We ran LDA on a neutral Ti vacancy (8-fold site) in Ti5P3 (P63/mcm) (32-atom cell) and found that its density of states within about 0.4 eV of the Fermi level is 0.866 states/eV per atom. When the (010) face of Sb$_4$Se$_3$Te$_3$ (Immm) (d$_{slab}$ = 9.1 Å) is calculated with r2SCAN, the mean distance to the nearest neighbour is 2.858 Å, the distance between the film's outermost nuclei is 6.156 Å and the shortest distance between two atoms is 2.750 Å. We ran PBEsol on the (100) face of IrAsTe (P2$_1$/c) (d$_{slab}$ = 12.4 Å) and found that its surface energy is 0.85 J/m². We ran r2SCAN on the point defect Se$_{\mathrm{Cu}}$ (site 1 of 2) in copper zinc tin sulphide (I$\bar{4}$) (site fraction 1/8) and found that its lattice constant a is 5.487 Å, its lattice constant c is 10.80 Å and its change in volume per atom is 2.459 %. When the (110) face of BaMg$_3$ intermetallic (Fm$\bar{3}$m) (d$_{slab}$ = 16.5 Å) is calculated with r²SCAN+SOC (remark: doubtful: it includes the strain energy of another functional's geometry), the surface energy is 0.53 J/m². We ran PBEsol on the neutral point defect Co$_{\mathrm{Si}}$ (site 1 of 3) in cobalt hafnium zirconium silicide (Co$_6$Hf$_2$ZrSi$_6$) (C2/m) (supercell of 30 atoms) and found that its density of states within about 0.4 eV of the Fermi level is 0.608 states/eV per atom. When a (001) slab of TiMoAl$_4$ intermetallic (film thickness ca. 12 Å, Miller indices {001} in the underlying tetragonal lattice, Ni substitution at the outermost Ti positions) is calculated with PBEsol, the density of states within about 0.2 eV of the Fermi level is 0.676 states/eV per atom. We ran HSE06 on the point defect Sb$_{\mathrm{Zn}}$ (site 2 of 2) in zinc orthosilicate (R$\bar{3}$) (site fraction 1/12) (remark: doubtful: differences from other cells or methods may come from unequal k-meshes, smearings or other settings) and found that its largest spin moment on one atom is 0.165 μB. When a (0001) slab of Ti$_2$W$_3$ intermetallic (thickness ≈ 9 Å, indexed as {111} in the underlying cubic cell, Ta substituted for the outermost Ti) is calculated with v2-sregTM, the work function is 3.74 eV. When Se substituting for O in cubic SrTiO3 (Pm-3m) (1 in 24) is calculated with HISS (remark: doubtful: the cell's symmetry or starting geometry may have kept it from a lower structure), the calculated widest gap near the Fermi level is 3.014 eV and the calculated gap between filled and empty levels is 3.014 eV. Measurements on undoped SrTiO3 (perovskite, Pm-3m) find a band gap of 3.25 eV (indirect). We ran r2SCAN on zirconium titanium platinum silicide (ZrTiPt$_2$Si$_2$) (Pmc2$_1$) and found that its calculated band gap is 0.00 eV. When the (100) face of strontium silver gallium sulfide (SrAg$_2$GaS$_4$) (I$\bar{4}$2m) (d$_{slab}$ = 6.7 Å) is calculated with HISS, the work function is 6.87 eV. When the (10$\bar{1}$0) face of magnesium iridium antimonide (Mg$_2$Ir$_3$Sb) (P$\bar{3}$m1) (d$_{slab}$ = 3.8 Å) is calculated with PBEsol, the surface energy is 1.83 J/m². When Mo$_3$S$_2$Se$_3$Te (Cm) is calculated with r²SCAN+D3(BJ)-ATM+SOC (remark: doubtful), the mean electron effective mass is 0.64 electron masses. When Au$_2$Pd$_3$Sn$_2$ intermetallic (C2/m) is calculated with HSE06 (remark: doubtful: it includes the strain energy of another functional's geometry), the formation energy is -0.44 eV per atom. We ran r2SCAN on a freestanding sheet of tellurium(VI) oxide and found that its lattice constant a is 5.171 Å and its height between the outermost atoms is 2.167 Å.